Calculations on WIr$_3$ (Pm$\bar{3}$m) with DFT (LDA) yield an average DOS within approximately ±0.2 eV of the Fermi level of 0.680 states/eV per atom and an average v$_F$ of 4.775 10⁵ m/s.

Calculations on MoGeO$_2$ (C2/m) (under biaxial strain of -3% in the (010) plane) with DFT-PBEsol yield an average DOS within approximately ±0.2 eV of the Fermi level of 0.344 states/eV per atom, an average v$_F$ of 6.133 10⁵ m/s, an energy relative to the unstrained structure of 22.52 meV/atom and a half-trace of the in-plane stress tensor (compression negative) of -11.70 GPa.